{"formula": "Co2Ni2GaHg3", "sg": "Fmmm", "xc": "DFT (r2SCAN)", "net magnetic moment μ [μB per atom]": 0.36}